LDA predicts that a free-standing 2D crystal of PtSe$_{2}$Br$_{2}$ in C2/m, No. 12 (2L) has a calculated minimum direct energy gap of 0.977 eV. HSE06 gives a (100)-oriented Ge$_{2}$C surface in I$\bar{4}$m2, No. 119 (film 7.0 angstroms in thickness) a calculated energy gap of 0.0 eV. mBEEF predicts that the (100) surface of NiAl2 in I4/mmm (4.0 Å film) (remark: doubtful: it includes the strain energy of another functional's geometry) has a surface energy of 1.6 J m-2. PBEsol predicts that titanium incorporated on the zirconium sublattice (12-fold site) in zirconium nickel silicide (Zr$_{3}$Ni$_{4}$Si$_{4}$) in Immm, No. 71 (1 in every 9 substituted) has an energy of substitution of 0.4 eV.